DFT results

Compound  Symmetry  Method  Remark  Result  lab value
Mo2Ni4Al3Ga3  #139  r2SCAN  -  atomic volume 12.9 Å^3/atom  -
Ba3Be3AsP2H3  R3  PET-OMAD-S (machine-learned potential)  -  atomic volume 17.1 Å^3/atom  -
SnSO  #18  LDA  without LO-TO splitting  highest phonon wavenumber at q = 0 (without LO–TO splitting) 547 cm-1  -
PdCu3  #166  WC  -  theoretical electronic band gap 0.00 eV  PdCu3 (Fm-3m): band gap 0 eV (a metal, no gap)